According to LDA, a two-dimensional crystal of Sb2STe2 in #160 (1 layer) (remark: doubtful) has an EA of 4.24 eV.
At the PBE level, a (1 0 0) slab of HfGeO4 (hafnium germanate) in #65 (6.6 Å film) shows a surface formation energy of 0.65 J/m2.
At the PBEsol level, a CdHgSeTe(11-20) slab in #160 (4.5 Å film) shows a surface formation energy of 0.18 J/m2.
At the LDA level, a VSiC2(11-20) slab in #160 (4.6 Å film) shows a workfunction of 4.91 eV.
According to TPSS, N substituting for O in rutile GeO2 in P42/mnm (1 in 16) has a total spin magnetic moment of the cell of 1 μB and a highest spin magnetic moment among all atomic sites of 0.592 μB.
At the PET-OMAD-S (machine-learned potential) level, HfTaC2 in P4/mmm shows a single-crystal elastic constant C44 of 128.0 GPa, a Poisson's ratio (Hill) of 0.240, a polycrystalline P-wave velocity of 5.959 km s⁻¹, a vt (polycrystal) of 3.484 km s⁻¹ and a θD from elastic constants of 509.6 K.
At the PBEsol level, MgZnTe2 in R3m shows a computed smallest valence-to-conduction band gap at the same k-point of 1.319 eV.
According to PBE, neutral interstitial fluorine in silver subfluoride (Ag2F) (27-atom cell) has a DOS near EF (about ±0.4 eV) of 0.116 states/eV per atom.
At the PBEsol level, SiSn in Amm2 shows a cell parameter a of 4.245 Å, a lattice parameter b of 8.430 Å, a unit cell dimension c of 11.97 Å, a D_calc of 4.551 g/cc, a mean distance to the closest neighbouring atom of 2.501 Å and a minimum interatomic distance excluding H atoms of 2.382 Å.
At the r²SCAN+D3(BJ) level, ZrSnSe4 in #164 shows a computed widest gap in the density of states around EF of 0.637 eV and a computed E_gap (HOMO-LUMO) of 0.637 eV.
At the r2SCAN level, a (10-10) slab of lonsdaleite (carbon) (8.7 Å film, hydrogen-capped) shows an EA of 0.47 eV.
According to r2SCAN, Ni substituting for Co in H4CoO2Cl2 in C2/m (1 in 4) has a computed widest gap in the density of states around EF of 1.602 eV and a computed E_gap (HOMO-LUMO) of 1.602 eV.
At the optB88-vdW level, PbSiGeC in #24 (remark: doubtful: it includes the strain energy of another functional's geometry) shows an energy of mixing ΔE_mix (reference states: PbSiGe2 and PbSiC2, both in space group P-4m2) of 108.4 meV/atom.
At the PBE level, the (11-20) surface of Zn5SeTe4 in R3m (8.5 Å film) (remark: doubtful: it includes the strain energy of another functional's geometry) shows a surface formation energy of 0.26 J/m2.
According to PBE, Ag substituting for Cd in MgCdZn2O4 in Pm (1 in 4) has a computed widest gap in the density of states around EF of 0.406 eV and a computed E_gap (HOMO-LUMO) of 0.057 eV.
At the PBE level, LuScTaNbO8 in #3 shows a bulk elastic modulus of 157 GPa.
According to vdW-DF-cx, a sheet of PtSSe in P21/m (2 layers) has an EA of 4.80 eV.
At the PBEsol level, HfSnS2Se2 in #8 shows a bulk elastic modulus of 37 GPa.
At the PBE level, a film with its surfaces parallel to the (111) planes of Pt (platinum) (about 12 Å thick, with Ni for the outermost Pt) shows a mean distance to the closest neighbouring atom of 2.618 Å, a thickness between the outermost atoms of 8.660 Å and a distance from a substituted site to the nearest host atom in the film of 2.571 Å.
According to PBEsol+SOC, a rock-salt aluminium arsenide(0 0 1) slab in #225 (13.1 Å film) has a workfunction of 4.74 eV.
According to PBE+D3(BJ), a two-dimensional crystal of BiSbSe3 in #160 (2 layers) has a mean distance to the closest neighbouring atom of 2.862 Å, a thickness between the outermost atoms of 16.43 Å and an average spacing between adjacent layers of 9.476 Å.
At the PBEsol+D3(BJ) level, a film with its surfaces parallel to the (100) planes of InGaAs2 (about 12 Å thick ({11-20} on the underlying hexagonal axes), with Sb for the outermost As) shows an ionisation energy of 4.88 eV.
At the MACE-MPA-0 (machine-learned potential) level, a SnPb2SeTe2(11-20) slab in #164 (8.9 Å film) shows a surface formation energy of 0.19 J/m2.
At the PBEsol level, MgZn4S3O2 in Imm2 (remark: doubtful) shows an average electronic part of the relative permittivity of 5.651 and a long-wavelength index of refraction (isotropic average) of 2.377.
According to optB88-vdW, a two-dimensional crystal of WMoS2Te2 in #6 (2 layers) (remark: doubtful) has a workfunction of 4.21 eV.
At the r²SCAN+D3(BJ) level, MgCl2 (anhydrous magnesium chloride) in #51 (remark: doubtful) shows a harmonic mean of the directional hole effective masses of 1.340 mₑ.
According to PW91, nickel on the lithium site in α-LiFeO2-type lithium indate (under +1.2% of biaxial strain in the (001) plane, 10% Ni) (remark: doubtful: the moment doesn't fit the electron count, so bands are partly filled on this k-mesh) has a total spin magnetic moment of the cell of 1.37 μB and a highest spin magnetic moment among all atomic sites of 1.278 μB.
At the r2SCAN level, O substituting for N (site 1 of 5) in Sc2InAl2N5 in R3m (20% O) shows a computed widest gap in the density of states around EF of 1.921 eV and a computed E_gap (HOMO-LUMO) of 0.000 eV.
At the PET-OMat-S (machine-learned potential) level, a two-dimensional crystal of HAlSO (remark: doubtful: the cell and its end members may not have kept one structure) shows an enthalpy of mixing from the two-dimensional end members HAlO2 and HAlS2 of the same structure type of -11.83 meV/atom.
At the PBEsol level, AlInGa4As6 in #8 shows a cell parameter a of 7.021 Å, a lattice parameter b of 12.16 Å, a unit cell dimension c of 7.021 Å, a D_calc of 5.117 g/cc, a mean distance to the closest neighbouring atom of 2.461 Å and a lattice angle β of the conventional cell of 109.6 °.
According to PBEsol, Mg3As2P4 in #215 (remark: doubtful: it includes the strain energy of another functional's geometry) has a ΔEf of -0.07 eV/atom.
According to PBEsol, FeSeS in #31 has a cell parameter a of 3.447 Å, a lattice parameter b of 4.557 Å, a unit cell dimension c of 5.518 Å, a D_calc of 6.393 g/cc, a mean distance to the closest neighbouring atom of 2.246 Å and a min. internuclear distance of 2.214 Å.